Computed values

At the PBEsol on rescaled r2SCAN geometries level, decohesion at a (100) layer of tungsten atoms substituting for molybdenum in cubic Mo (space group Im-3m, cubic) (2.52 W atoms/nm² (1 per 4 primitive surface cells), charge-neutral supercell, cleaved between atomic layers 1.58 Å apart) (remark: not checked against measurements; may be of another magnetic state) shows a change in the work of rigid separation from the pure host value, per tungsten atom of 0.45 eV, an ideal cleavage strength (rigid separation, estimated at the opening where the r2SCAN stress peaks) of 43.4 GPa and a relative shift of the maximum traction from the pure-crystal value, estimated at the opening of maximum traction in r2SCAN of 2.8 %.